Formula; Space group; Case; Method; Remark; Result
tetragonal intermetallic Ni3Cd; I4/mmm, No. 139; spins alternating (100) planes; BEEF-vdW; doubtful: the run may have ended in a false, metastable or unconverged electronic or spin state; "D(E) averaged from about 0.4 eV below to about 0.4 eV above E_F 1.300 states/eV per atom; highest spin moment of any atom 0.381 μ_B"
Ag2CuNTe4; P-421m; -; DFT-LDA; -; D(E) averaged from about 0.4 eV below to about 0.4 eV above E_F 0.523 states/eV per atom
Mo4Mn5CrCo2; C2/m; -; DFT (PBEsol); -; "D(E) averaged from about 0.4 eV below to about 0.4 eV above E_F 1.139 states/eV per atom; G_VRH 144.6 GPa; Hill Young's modulus E_H 374.2 GPa; polycrystalline Poisson's ratio ν (Hill average) 0.293; polycrystalline longitudinal sound velocity 7.181 km s⁻¹; transverse acoustic velocity v_T in polycrystalline form 3.882 km s⁻¹"
tetragonal intermetallic Pt2PdFe9; P4/mmm, No. 123; -; r2SCAN meta-GGA; -; "D(E) averaged from about 0.4 eV below to about 0.4 eV above E_F 0.862 states/eV per atom; near-E_F spin polarization -68.69 %; highest spin moment of any atom 2.974 μ_B"
monoclinic Mo3S7TeV; Pm, No. 6; -; DFT-LDA; -; D(E) averaged from about 0.4 eV below to about 0.4 eV above E_F 0.355 states/eV per atom
monoclinic GeMo2Si3Ta4Zr2; C2, No. 5; -; DFT (PBEsol); -; D(E) averaged from about 0.4 eV below to about 0.4 eV above E_F 0.686 states/eV per atom
MnPd5As; P4/mmm; spins up-up-down; SCAN+rVV10; -; "D(E) averaged from about 0.4 eV below to about 0.4 eV above E_F 0.361 states/eV per atom; near-E_F spin polarization 8.14 %; highest spin moment of any atom 4.249 μ_B"
orthorhombic intermetallic Mn5Ni6Al; Immm, No. 71; -; TM; -; "D(E) averaged from about 0.4 eV below to about 0.4 eV above E_F 0.665 states/eV per atom; near-E_F spin polarization -38.75 %; highest spin moment of any atom 3.531 μ_B"
cubic intermetallic Ti8V3CrIr4; Pm-3m, No. 221; -; r2SCAN meta-GGA; -; "D(E) averaged from about 0.4 eV below to about 0.4 eV above E_F 0.607 states/eV per atom; near-E_F spin polarization -68.50 %; highest spin moment of any atom 1.984 μ_B"
Ta4CO2N; P4/mmm; -; mTASK; -; D(E) averaged from about 0.4 eV below to about 0.4 eV above E_F 0.365 states/eV per atom
trigonal strontium silver zinc phosphide Sr3Ag2Zn2P4; P-3m1, No. 164; +2.4% biaxial strain in the (10-10) plane, other dimensions held; DFT (PBEsol); -; "D(E) averaged from about 0.4 eV below to about 0.4 eV above E_F 0.105 states/eV per atom; strain energy per atom 10.65 meV per atom; average in-plane stress (σ_xx + σ_yy)/2 (tensile > 0) 3.240 GPa"
orthorhombic Ag6Al6MoTi2W; Fmmm, No. 69; -2.4% uniaxial strain along [010]; r2SCAN meta-GGA; -; "D(E) averaged from about 0.4 eV below to about 0.4 eV above E_F 0.667 states/eV per atom; strain energy per atom 3.518 meV per atom; uniaxial stress σ (positive in tension) -2.916 GPa"
Ag3AlS4; Fmm2; -; DFT (PBEsol); -; D(E) averaged from about 0.4 eV below to about 0.4 eV above E_F 0.597 states/eV per atom
hexagonal Mo3NbS2Se6; P-6m2, No. 187; -; HSE06+D3(BJ); -; D(E) averaged from about 0.4 eV below to about 0.4 eV above E_F 0.145 states/eV per atom
monoclinic intermetallic Mn4Bi3; C2/m, No. 12; -; r2SCAN meta-GGA; -; "D(E) averaged from about 0.4 eV below to about 0.4 eV above E_F 0.514 states/eV per atom; near-E_F spin polarization -19.83 %; highest spin moment of any atom 4.298 μ_B"
orthorhombic intermetallic BaIn; Cmcm, No. 63; -; DFT (PBEsol); -; "D(E) averaged from about 0.4 eV below to about 0.4 eV above E_F 0.798 states/eV per atom; energy difference ΔE with respect to the P-1 phase 37.04 meV per atom"
Hf4ZrSe8Te2; P3m1; at 2 GPa; OFR2; -; D(E) averaged from about 0.4 eV below to about 0.4 eV above E_F 0.182 states/eV per atom
hexagonal barium arsenide Ba5As3; P63/mcm, No. 193; +1.5% biaxial strain in the (0001) plane; DFT (PBEsol); -; "D(E) averaged from about 0.4 eV below to about 0.4 eV above E_F 0.493 states/eV per atom; strain energy per atom 3.704 meV per atom; average in-plane stress (σ_xx + σ_yy)/2 (tensile > 0) 1.061 GPa"
trigonal As2B3N; P3m1, No. 156; -; LAK; -; D(E) averaged from about 0.4 eV below to about 0.4 eV above E_F 0.017 states/eV per atom
CuBa2Fe2N3; C2/c; -; DFT (PBEsol); -; "D(E) averaged from about 0.4 eV below to about 0.4 eV above E_F 0.484 states/eV per atom; highest spin moment of any atom 1.748 μ_B"
monoclinic SSe5Si5; Cm, No. 8; on the lattice of Ge5Se5S; DFT-LDA; -; D(E) averaged from about 0.4 eV below to about 0.4 eV above E_F 0.355 states/eV per atom
trigonal barium gold zinc phosphide Ba3Au2Zn2P4; P-3m1, No. 164; at 6 GPa; HSE06 hybrid DFT; -; D(E) averaged from about 0.4 eV below to about 0.4 eV above E_F 0.098 states/eV per atom
orthorhombic intermetallic Fe3CoPtNi7; Pmmm, No. 47; +1% biaxial strain in the (001) plane; r2SCAN meta-GGA; -; "D(E) averaged from about 0.4 eV below to about 0.4 eV above E_F 0.567 states/eV per atom; near-E_F spin polarization -50.76 %; highest spin moment of any atom 3.146 μ_B"
cubic lanthanum gold oxide LaAu3O4; Pm-3n, No. 223; -; vdW-DF; -; D(E) averaged from about 0.4 eV below to about 0.4 eV above E_F 0.330 states/eV per atom
HfTaSe4; P-3m1; -; rVV10; -; "D(E) averaged from about 0.4 eV below to about 0.4 eV above E_F 0.372 states/eV per atom; G_VRH 24.97 GPa; Hill Young's modulus E_H 61.72 GPa; elastic stiffness c11 114.6 GPa; elastic stiffness c12 26.25 GPa; elastic stiffness c13 13.51 GPa"
tetragonal intermetallic Ti8MoWRh6; I4/mmm, No. 139; -; DFT (PBEsol); -; D(E) averaged from about 0.4 eV below to about 0.4 eV above E_F 0.924 states/eV per atom
monoclinic intermetallic Mg2Sc2Pd3Pt9; Cm, No. 8; Cm order with 42% unlike pairs; HISS; -; D(E) averaged from about 0.4 eV below to about 0.4 eV above E_F 0.581 states/eV per atom
trigonal iridium cobalt nickel silicide Ir2CoNiSi2; P3m1, No. 156; -; HISS; -; D(E) averaged from about 0.4 eV below to about 0.4 eV above E_F 0.351 states/eV per atom
orthorhombic niobium tungsten tantalum telluride NbWTa2Te8; Pmm2, No. 25; -; r2SCAN meta-GGA; -; D(E) averaged from about 0.4 eV below to about 0.4 eV above E_F 0.555 states/eV per atom
hexagonal intermetallic Sc2V3Fe; P63/mmc, No. 194; -; DFT (PBEsol); -; D(E) averaged from about 0.4 eV below to about 0.4 eV above E_F 1.550 states/eV per atom
tetragonal intermetallic PtCo2Ni9; P4/mmm, No. 123; at 4 GPa; DFT (PBEsol); -; "D(E) averaged from about 0.4 eV below to about 0.4 eV above E_F 1.364 states/eV per atom; near-E_F spin polarization -63.56 %; G_VRH 113.4 GPa; Hill Young's modulus E_H 296.3 GPa; elastic stiffness c11 348.4 GPa; elastic stiffness c12 206.4 GPa"
Sn6AlGa2N3; C2/m; -; HISS+SOC; -; D(E) averaged from about 0.4 eV below to about 0.4 eV above E_F 0.276 states/eV per atom